trigonal Al5GaN6 in P31m by r2SCAN+D4 (remark: doubtful: it includes the strain energy of another functional's geometry) → ΔEf -1.58 eV/atom
4H-NbSe2, two-dimensional crystal, 1L by DFT-PBEsol (remark: doubtful: it includes the strain energy of another functional's geometry) → ΔEf -0.83 eV/atom
rhombohedral Ga2CS in R3m by revPBE+D3(BJ) (remark: doubtful: it includes the strain energy of another functional's geometry) → ΔEf -0.14 eV/atom
In5P3Sb2 in Imm2 by DFT (r2SCAN) → ΔEf -0.29 eV/atom
orthorhombic Na2PbO2 in P2_12_12_1 by DFT-PBEsol → ΔEf -1.27 eV/atom
Hf3TiSe8 in C2/m by PET-MAD-S 1.6+D3(BJ) (machine-learned potential) → ΔEf -1.48 eV/atom
tetragonal LaSnPb2 in P4/mmm by PBE+D3(BJ) → ΔEf -0.55 eV/atom
rhombohedral ScInO3 in R32 by DFT-PBE (remark: doubtful: it includes the strain energy of another functional's geometry) → ΔEf -2.47 eV/atom
orthorhombic Ti8CN3 in C222 by MACE-MPA-0 (machine-learned potential) → ΔEf -1.16 eV/atom
triclinic Ta3Nb3P2N4 in P1 by DFT-PBEsol → ΔEf -0.94 eV/atom
monoclinic Sn4Si4C5Ge3 in Pm by rev-vdW-DF2 (remark: doubtful: it includes the strain energy of another functional's geometry) → ΔEf 0.52 eV/atom
cubic CuNiRh4S8 in F-43m by DFT (LDA) (remark: doubtful: it includes the strain energy of another functional's geometry) → ΔEf -0.61 eV/atom
cubic Cs2PbGeCl6 in Fm-3m by DFT-PBEsol → ΔEf -1.48 eV/atom
Cd2Hg2MgZnTe6 in C2 by DFT (r2SCAN) → ΔEf -0.51 eV/atom
monoclinic Mn2P2As3BrCl2 in Cm by DFT-PBE (remark: doubtful: it includes the strain energy of another functional's geometry) → ΔEf -0.25 eV/atom
rhombohedral BaPb3 in R-3m by PBE+D3(BJ) (remark: doubtful: it includes the strain energy of another functional's geometry) → ΔEf -0.39 eV/atom [measured: formation enthalpy = -42 kcal/mol (298 K)]
tetragonal Ba2ZrSnO6 in P4/mmm by MACE-MPA-0+D3(BJ) (machine-learned potential) → ΔEf -2.97 eV/atom
Sb4Se3Te3 in Pm by PET-OMAD-S+D3(BJ) (machine-learned potential) → ΔEf -0.15 eV/atom
tetragonal W2CrMoO12 in P4 by DFT (LDA) → ΔEf -2.26 eV/atom
AlBN2 in P3m1 by DFT (LDA) (remark: doubtful: it includes the strain energy of another functional's geometry) → ΔEf -1.27 eV/atom
C49 ZrSi2 by DFT-PBEsol → ΔEf -0.76 eV/atom [measured: formation enthalpy = -162 kJ/mol]
monoclinic ScIn2N3 in Cc by MACE-MPA-0 (machine-learned potential) → ΔEf -0.53 eV/atom
B27 FeB by PW91 (remark: doubtful: it includes the strain energy of another functional's geometry) → ΔEf -0.38 eV/atom [measured: formation enthalpy = -17 kcal/mol, or -0.369 eV/atom (298 K)]
Zn5S2Te3 in R3m by DFT-PBEsol → ΔEf -0.50 eV/atom